First-principles data

| Formula | Space group | Functional | Mean imaginary part of the interband dielectric function from 800 to 2500 nm |
|---|---|---|---|
| ZrPtAu | Cmcm | r²SCAN | 5.9 |
| MgZr2In5 intermetallic | No. 55 | r²SCAN | 26 |
| Pd5InP (palladium indium phosphide) | No. 123 | r²SCAN | 44 |
| YZn2Ga intermetallic | No. 194 | r²SCAN | 29 |